DFT results

We ran DFT-HSE06 on rhombohedral Hg<sub>3</sub>MnS<sub>4</sub> (R3m) and found that its total magnetic moment per atom is 0.00 μ_B/atom. We ran DFT-r2SCAN on Zr6MnBi2 (P-62m) and found that its total magnetic moment per atom is 0.00 μ_B/atom. When β-WB (Cmcm) is calculated with DFT-r2SCAN, the total magnetic moment per atom is 0.00 μ_B/atom. When tetragonal Na<sub>3</sub>Sn (I4/mmm) is calculated with DFT-r2SCAN, the total magnetic moment per atom is 0.00 μ_B/atom. We ran DFT-r2SCAN on YCuTe2 (P2/m) and found that its total magnetic moment per atom is 0.00 μ_B/atom. We ran r²SCANh on tetragonal lead monoxide (PbO) (P4/nmm) and found that its total magnetic moment per atom is 0.00 μ_B/atom. We ran DFT-r2SCAN on trigonal LuSnSbO<sub>6</sub> (P312) and found that its total magnetic moment per atom is 0.00 μ_B/atom. When monoclinic Ca<sub>2</sub>TeO<sub>5</sub> (C2/c) is calculated with DFT-r2SCAN, the total magnetic moment per atom is 0.00 μ_B/atom. When alpha-GeTe (R3m) is calculated with DFT-r2SCAN, the total magnetic moment per atom is 0.00 μ_B/atom. We ran DFT-r2SCAN on triclinic CaGd<sub>4</sub>O<sub>7</sub> (P-1) (remark: the magnetic order is undecided) and found that its total magnetic moment per atom is 0.29 μ_B/atom. When tetragonal BaAg<sub>2</sub>O<sub>2</sub> (I4<sub>1</sub>/amd) is calculated with DFT-r2SCAN, the total magnetic moment per atom is 0.00 μ_B/atom. When tetragonal CaMnGe (P4/nmm) is calculated with DFT-r2SCAN, the total magnetic moment per atom is 0.00 μ_B/atom. When Sr3B2S6 (C2/c) is calculated with DFT-HSE06, the total magnetic moment per atom is 0.00 μ_B/atom. We ran DFT-r2SCAN on orthorhombic aluminium oxide (Al<sub>2</sub>O<sub>3</sub>) (Cmc2<sub>1</sub>) and found that its total magnetic moment per atom is 0.00 μ_B/atom. When orthorhombic Sr<sub>2</sub>CuNiN<sub>2</sub> (Pmmm) is calculated with DFT-r2SCAN, the total magnetic moment per atom is 0.00 μ_B/atom. We ran DFT-r2SCAN on orthorhombic Li<sub>4</sub>Ca(BO<sub>3</sub>)<sub>2</sub> (Pnnm) and found that its total magnetic moment per atom is 0.00 μ_B/atom.